First-principles data

HSEsol gives the (010) surface of YMoN3 in Ama2 (14.4 Å film) an EA of 3.20 eV.

SevenNet-l3i5 (machine-learned potential) gives Ta$_{8}$Ni in I4/mmm a volume per atom of 17.6 Å³/atom.

MGGAC gives the (100) surface plane of LaIrAl$_{3}$ in I4mm (6.4 Å thick) a density of states within about 0.2 eV of the Fermi energy of 0.650 states/eV per atom.

BEEF-vdW predicts that elpasolite K$_{2}$NaCrF$_{6}$ has a largest single-site spin moment (m$_{max}$) of 2.795 μ_B.

PET-OMat-S (machine-learned potential) predicts that Mg$_{3}$Sc$_{4}$Ru in P4/mmm has a formation energy of -0.20 eV/atom.

GGA-PBEsol predicts that a slab model of the (10$\bar{1}$1) surface of Co$_{5}$Te$_{6}$ (~11 Å thick) has a density of states within about 0.2 eV of the Fermi energy of 0.850 states/eV per atom.

GGA-PBEsol gives a sheet of WO2F2 a work function Φ of 8.95 eV.

r²SCAN predicts that a neutral missing barium atom in BaZrIr in P4/nmm (supercell of 24 atoms) has a density of states within about 0.4 eV of the Fermi energy of 0.850 states/eV per atom.

optB88-vdW gives the (11$\bar{2}$0) surface plane of delta-Pd$_{2}$Al$_{3}$ (6.3 Å thick) (remark: doubtful: it includes the strain energy of another functional's geometry) an E$_{surf}$ of 1.44 J/m².

r2SCAN+SOC gives indium substituting for gallium (4-fold site) in YRh$_{2}$Ga$_{2}$ in Cmme (1 out of 12) (remark: doubtful: it includes the strain energy of another functional's geometry) an energy of substitution of 0.60 eV.

r2SCAN+D3(BJ) gives a 2D sheet of Zr$_{2}$SSe$_{3}$ in Pmn2$_{1}$ (1 monolayer) an ionisation energy of 6.07 eV.

HSE gives the (100) surface plane of CsVSSe$_{2}$ in P$\bar{1}$ (10.9 Å thick) a magnetic moment of 0.10 μ_B/atom.

r²SCAN gives the (11$\bar{2}$0) surface plane of La$_{3}$Pd$_{2}$Ag in R$\bar{3}$c (3.8 Å thick) (remark: doubtful: the cell's symmetry or starting geometry may have kept it from a lower structure) a density of states within about 0.2 eV of the Fermi energy of 0.834 states/eV per atom.

PBE0-1/3 predicts that germanium substituting for copper (site 2 of 2) in BaCu$_{3}$O$_{4}$ in Cmmm (1 out of 12) (remark: doubtful: the moment doesn't fit the electron count, so bands are partly filled on this k-mesh) has a total spin moment m$_{s}$ of the cell of 4 μ_B and a largest single-site spin moment (m$_{max}$) of 0.697 μ_B.

r²SCAN predicts that a neutral hafnium-on-zirconium antisite in Hf$_{2}$ZrAl in P4/mmm (supercell size: 32 atoms, reference: pure elements) has a formation energy E$_{f}$ of 0.07 eV.

HSE gives Hf$_{3}$Ir$_{5}$ in Pbam a density of states within about 0.4 eV of the Fermi energy of 0.275 states/eV per atom.